| Crystal | Symmetry | Case | Method | Remark | Result |
|---|---|---|---|---|---|
| N(O) substitutional point defect at the 180° domain wall with (010) wall plane in FE orthorhombic Pca2_1 HfO2 | - | same tetragonal distortion in both domains, no polar-layer offset, q = -1, defect at nonpolar parent coordinates (0.25, 0.75, 0.25), 3-coordinate O site, 53 Å² of DW per defect, DW motion without O leaving its cation tetrahedron | r2SCAN+rVV10 | not checked against measurements | ΔE‡ for motion of the undefected domain wall, same area of wall 0.264 eV |
| amorphous indium gallium zinc oxide with an atomic ratio of In:Ga:Zn = 1:3:6 | - | Ga atom (neighbours O at 1.78, 1.78 and 1.86 Å; nearest metal Zn at 3.03 Å; 1.82 Å from the defect) with the most spin in its sphere at an O vacancy (charge +1; the missing O was bonded to 1 Ga and 3 Zn; nearest metals Ga at 1.8 Å, Zn at 1.9 Å, Zn at 2.1 Å, Zn at 2.6 Å and Zn at 3.3 Å) | DFT (r2SCAN) | not checked against measurements; a learned potential made the glass; this method's Ga and In couplings were 30 to 70% too small in two measured radicals; the isotropic part lacks core polarization; this form is never the stable one in HSE06 | isotropic average Tr(A)/3 of the ⁶⁹Ga hyperfine tensor 578 MHz; gallium-69 principal hyperfine value of least magnitude 536 MHz; ⁶⁹Ga hyperfine coupling A_yy (intermediate-magnitude principal value) 541 MHz; largest-magnitude ⁶⁹Ga A-tensor principal component 659 MHz |
| 5-atom palladium nucleus on α-cristobalite SiO2(101) bearing 4.9 single (non-geminal) silanols per nm² | - | lowest-energy isomer identified, without surface reaction | r2SCAN+rVV10 | this method missed its lab check; may include a change of the surface itself; rests on an intact structure that is metastable against reacting with the surface; the program warned about an electronic state | energy to split into supported clusters of 3 and 2 atoms 2.63 eV |
| gas-phase reaction MoCl5 + Si(CH3)(OSiH3)3 → Mo(CH3)Cl4 + SiCl(OSiH3)3 | - | second reactant: a molecular model of a methyl; surface modeled: a low-k organosilicate | transition-state theory with Eckart tunneling on PW6B95-D3(BJ)//ωB97X-D3(BJ) | not checked against measurements | common logarithm of the high-pressure limiting rate coefficient in cm³ molecule⁻¹ s⁻¹ at 100 °C -36.5; common logarithm of the high-pressure limiting rate coefficient in cm³ molecule⁻¹ s⁻¹ at 200 °C -32.4; common logarithm of the high-pressure limiting rate coefficient in cm³ molecule⁻¹ s⁻¹ at 300 °C -29.7; common logarithm of the high-pressure limiting rate coefficient in cm³ molecule⁻¹ s⁻¹ at 400 °C -27.7 |
| isolated Cu adatom on a pseudomorphic Rh monolayer on Ru(0001) | - | - | transition-state theory on r2SCAN+rVV10 | not checked against measurements; the added element's arrangement is assumed | site-to-site jump frequency per path along the easiest direction at 25 °C 3.2e+10 s⁻¹; site-to-site jump frequency per path along the easiest direction at 100 °C 7.2e+10 s⁻¹ |
| gas-phase reaction C6H5NH2 + SiH(OSiH3)3 → H2 + Si(OSiH3)3(NHC6H5) | - | second reactant: a molecular model of a hydride; surface modeled: silica | ωB97X-D3(BJ) | - | length of the reacting H–N bond in the first reactant 1.01 Å; BO_Mayer(H–N) of the reacting bond in reactant 1 0.98; length of the reacting Si–H bond in the second reactant 1.47 Å; Mayer bond order in reactant 2 of the Si–H bond involved in the reaction 0.97; Hirshfeld charge of the reacting Si atom in the second reactant 0.56 e |
| LaYbO3 crystallized in a perovskite lattice | - | stress-free Pnma structure | r2SCAN+rVV10 | not checked against measurements | average distance from La to its bonded neighbors 2.479 Å; shortest nearest-neighbour bond length at La sites 2.365 Å; La-site ECoN 5.7; maximum displacement d_max of La from its ideal site 0.30 Å; average distance from Yb to its bonded neighbors 2.202 Å; shortest nearest-neighbour bond length at Yb sites 2.189 Å |
| P21/c Hf0.5Zr0.5O2 co-doped with 6.25% La and 3.12% Si on the cation sublattice, charge-compensated by vacancies on 1.56% of O sites | - | cell and ions relaxed to zero stress, single Zr15Hf14La2SiO63 SQS cell | HSE06 on r2SCAN+rVV10 geometries | not checked against measurements | HOMO energy relative to the polar Pca2_1 phase, anion-aligned -0.07 eV; conduction band edge relative to that of the polar Pca21 phase, with levels aligned at the anions 0.02 eV |
| AlN | - | interstitial ruthenium | hybrid DFT (HSE06) | a lower state may be missing; not converged with the cell's size; less sure for a partly filled d or f shell; the host's gap may be too narrow; this method missed its lab check | (−/2−) double acceptor level above the valence band 4.93 eV; (−/2−) double acceptor level below the conduction band 0.67 eV |
| CH3C(CH)OH adsorbate on Ni(111) | - | - | rev-vdW-DF2 | this method missed its lab check | energy of formation from CH4(g), H2O(g) and H2(g) 2.60 eV |
| Ni_6/c-TaN(100) (clean surface, distorted cubic substrate) | - | adsorbed without reacting with the surface | r2SCAN+rVV10 | this method missed its lab check; rests on an intact structure that is metastable against reacting with the surface; the slab's magnetism may be an artefact; the heaped form may be barely stable, or a saddle; a soft, vacancy-free slab, unlike the real crystal; the flat form isn't level | energy of the heaped or upright form less the flat-lying form 0.36 eV |
| GaN | No. 186 | titanium on the gallium sublattice at a threading edge dislocation with b = 1/3⟨11-20⟩, Burgers vector 1/3⟨11-20⟩, line along [0001], glide plane (1-100), core structure: 5/7 ring, one defect per 10.4 Å of line | DFT (r2SCAN) | this method missed its lab check in Si; the core shifts or is rebuilt, so it depends on the defects' spacing | binding energy to the dislocation in charge state +1 (positive = attractive) 0.39 eV |